Computed values

Calculations on InGa2Al3As5P (space group Cm) with PET-OMat-S (machine-learned potential) yield a volume of 24.1 Å³/atom.
With TPSS, we obtain for a Br-for-S substitution in B1 BaS (on 1 of 16 sublattice sites) (remark: doubtful) a net spin moment of the cell of 0.256 μB and a largest spin moment on one atom of 0.004 μB.
With CHGNet 0.3.0 (machine-learned potential), we obtain for zinc blende GeC (space group F4̄3m) a shear modulus (Hill average) of 25.44 GPa, a Young's modulus (Hill average) of 73.25 GPa, an elastic constant C11 of 220.4 GPa, an elastic constant C12 of 195.0 GPa, an elastic constant C44 of 40.37 GPa and a Poisson's ratio (Hill average) of 0.440.
Calculations on the Sc₂Nb₂AuAg (0 1 0) surface (space group Cm) (6.1 Å thick) with PBE yield a surface energy of 1.40 J/m2.